Calculated properties

The reaction Ru(C5H5)* + H2 → RuH(C5H5)* + H* (with that H on an atom that held the fragment) on amorphous HfO2 with 6.7 OH per nm², carrying the product of O-H* + RuCp2 → O-Ru(C5H5)* + CpH (1.19 nm² cell) was studied in r2SCAN+rVV10 (remark: one patch of a glass that a learned potential made), where its d_TS(H–O) of the bond formed in the reaction equals 1.19 Å, its d_TS(Ru–H) of the bond formed in the reaction equals 1.73 Å, its transition-state distance of the cleaved H-H bond equals 1.12 Å, its lower bound on the imaginary frequency of the transition state equals 823 cm^-1 and its zero-point vibrational energy (ZPVE) correction to the transition-state energy vs separated reactants equals 0.09 eV.

An F atom (in F4S; bonded to S, and to Co of the surface) of reacted SF6 (split into F4S (on Co) and 2 × F (on Co)) on pristine cobalt (0001) substrate (surface coverage 1.19 nm⁻²) was studied in PBEsol ΔSCF on r2SCAN+rVV10 geometries (remark: not checked against measurements; other products may be lower), where its F 1s core-electron binding energy shift (ΔCEBE) relative to F bound to S in an isolated SF6 molecule once the adsorbate-free substrate's work function is added equals -5.16 eV.